Formula & Space group & Case & measured & Theory & Remark & Electron affinity [eV] \\
\hline
tungsten disulphide & - & neutral V_{W} in a sheet, supercell size: 36 atoms & - & revPBE & - & 5.27 \\
caesium hexafluorobromate & R-3, No. 148 & (11-20) face, t_film = 8.0 Å & - & PBE+D3 & - & 4.38 \\
Al1 Ga1 O3 & Cc, No. 9 & (010) face, t_film = 5.6 Å & - & PBE & - & 3.78 \\
Mo1 Pt1 Se6 Sn1 & R3, No. 146 & nanosheet, 1 monolayer & - & LDA & doubtful & 5.05 \\
hafnium diselenide & P21/c, No. 14 & (001) face, t_film = 9.7 Å & - & PBE & - & 4.24 \\
Al3 As2 P1 & I-4m2, No. 119 & (100) face, t_film = 5.9 Å & - & r2SCAN & - & 5.12 \\
Mg1 Te2 Zn1 & P3m1, No. 156 & (11-20) face, t_film = 8.8 Å & - & HSE06@PBE & - & 3.05 \\
Bi3 Ge2 Sb1 Te8 & Pm, No. 6 & nanosheet, 2-layer & - & rev-vdW-DF2 & doubtful & 4.38 \\
rhombohedral germanium monotelluride & - & (11-20) face, t_film = 16.9 Å & GeTe (R3m): electron affinity = 4.2 eV (2e+20 carriers per cm³, from Al-Al2O3-GeTe junction, tunnelling) & RPBE & - & 3.97 \\
Mg3 S4 Zn1 & P4/mmm, No. 123 & (110) face, t_film = 12.7 Å & - & HSE06@PBE & - & 3.51 \\
ZrHf3O8 & Cmmm & (100) surface, 10.3 Å film & - & r²SCAN+D3(BJ)-ATM & - & 4.15 \\
chalcopyrite silver aluminium sulfide & - & (110) face, t_film = 9.9 Å & - & r2SCAN & - & 3.80 \\